DFT results

* Sr3MgO (Pm-3m): DFT (r2SCAN) enthalpy of formation -1.17 eV per atom